{"formula": "bare monoclinic HfO2(-111)", "case": "ordered monolayer of the amine C10H6F17N (R-NH2 → RNH2*, R = 1H,1H,2H,2H-perfluorodecyl), 2.29 molecules per nm², 1 per cell", "xc": "optB88-vdW on rev-vdW-DF2 geometries", "remark": "this kind of calculation missed its lab check; such changes were mostly too negative", "change in work function on coating (the step in the vacuum level, with no band bending) [eV]": -0.66}